1. Nb2Ru [Fmmm]: DFT-PBEsol bulk modulus K 233 GPa
2. SnCuPd4 [C2/m]: PET-MAD-S 1.6 (machine-learned potential) bulk modulus K 138 GPa
3. WTa2HfC4 [P2/m]: MACE-MPA-0 (machine-learned potential) bulk modulus K 358 GPa
4. WNb2S4Se2 [Cm]: rVV10 bulk modulus K 52 GPa
5. AlAuS2 [C2/m]: DFT-HSE06 bulk modulus K 86 GPa
6. NiBeMg5O8 [Immm]: DFT-PBEsol bulk modulus K 151 GPa
7. RhMnCaP2 [I-4m2]: PET-OMat-S (machine-learned potential) bulk modulus K 85 GPa
8. Cu4C4N4TeSeS2 [Cm]: MACE-MPA-0 (machine-learned potential) bulk modulus K 36 GPa
9. NiVBaAsP [C222_1]: PET-OMat-S (machine-learned potential) bulk modulus K 64 GPa
10. Sn6Cu5Au [P-31m]: DFT-PBEsol bulk modulus K 92 GPa
11. Ga2STe2 [Cm]: DFT-PBEsol bulk modulus K 27 GPa
12. WCo2Ge2 [Fmmm]: DFT-r2SCAN bulk modulus K 213 GPa